Calculated properties

Within DFT-PBE, a freestanding sheet of Sn$_{2}$GeSe$_{6}$ is found to have an ionization energy of 6.1 eV.

Within DFT-HSE06, a freestanding sheet of ZrSn$_{3}$S$_{8}$ (+2.4% biaxial strain in its plane) is found to have an ionization energy of 7.4 eV.